Calculated properties

We ran r2SCAN with spin–orbit coupling on TiAs2O7 in C2/c and found that its spin splitting ΔEVB is 0.00 meV, its valence-band spin-splitting constant is 0.00 eV Å, its energy separation of the spin-split conduction bands is 0.00 meV and its spin-splitting parameter α of the conduction band is 0.00 eV Å.